Computed values

Pt2Sc23Ga7O48 (P1) was studied in HSE06, where its theoretical band gap in the presence of spin-orbit coupling equals 2.56 eV, its density ρ equals 4.86 g cm⁻³ and its energy relative to competing phases equals 44 meV per atom.
Ti15Sn4WO40 (P1) was studied in r²SCANh, where its theoretical band gap in the presence of spin-orbit coupling equals 1.10 eV and its energy relative to competing phases equals 37 meV per atom.
Within HSE06, Ca6BiGe8O24 (C2) is found to have a theoretical band gap in the presence of spin-orbit coupling of 1.79 eV, a density ρ of 4.97 g cm⁻³ and an energy relative to competing phases of 74 meV per atom.
Mg4Cd4Zn7GeSe16 (P1) was studied in HSEsol, where its theoretical band gap in the presence of spin-orbit coupling equals 2.00 eV, its density ρ equals 4.92 g cm⁻³ and its energy relative to competing phases equals 63 meV per atom.
Cd16Ge16AsN31 (P1) was studied in r²SCANh, where its theoretical band gap in the presence of spin-orbit coupling equals 1.51 eV, its density ρ equals 6.77 g cm⁻³ and its energy relative to competing phases equals 34 meV per atom.
Sr3B2N4 (Pm-3m) was studied in HSE06, where its theoretical band gap in the presence of spin-orbit coupling equals 3.03 eV.
Within HSEsol, Mg7Be15Ga2Te24 (P1) is found to have a theoretical band gap in the presence of spin-orbit coupling of 1.15 eV, a density ρ of 4.77 g cm⁻³ and an energy relative to competing phases of 81 meV per atom.
Sr7Sn23Sb2O32 (P1) was studied in HSEsol, where its theoretical band gap in the presence of spin-orbit coupling equals 0.88 eV, its density ρ equals 5.97 g cm⁻³ and its energy relative to competing phases equals 138 meV per atom.
Within HSE06, CuSc23Se24S24 (P1) is found to have a theoretical band gap in the presence of spin-orbit coupling of 0.52 eV.
Cu4Mg8Al3GeSe16 (P-42m) was studied in r²SCANh, where its theoretical band gap in the presence of spin-orbit coupling equals 0.80 eV.
Mg4HfSn4GeF30 (P1) was studied in HSE06, where its theoretical band gap in the presence of spin-orbit coupling equals 4.95 eV.
Ga8Ti8O27S (P1) was studied in HSE06, where its theoretical band gap in the presence of spin-orbit coupling equals 3.91 eV, its density ρ equals 4.11 g cm⁻³ and its energy relative to competing phases equals 103 meV per atom.